Calculated properties

r2SCAN+rVV10 run on BaMgAsF [P63mc, no. 186] finished: density ρ = 4.37 g/cm3, decomposition energy (negative if stable) = 55 meV/atom, cohesion energy = 4.29 eV per atom
r2SCAN run on K3MnGa2O6(OH)4 [P1, no. 1] finished: density ρ = 2.72 g/cm3, decomposition energy (negative if stable) = 45 meV/atom, cohesion energy = 4.05 eV per atom
r2SCAN+rVV10 run on SnNb2O7 [P21/c, no. 14] finished: density ρ = 5.80 g/cm3, decomposition energy (negative if stable) = 2 meV/atom, cohesion energy = 6.33 eV per atom
r2SCAN run on Mn2Fe5GaN8 [Cmm2] finished: density ρ = 5.37 g/cm3, decomposition energy (negative if stable) = 60 meV/atom, cohesion energy = 4.70 eV per atom, D(EF) = 0.14 per eV per atom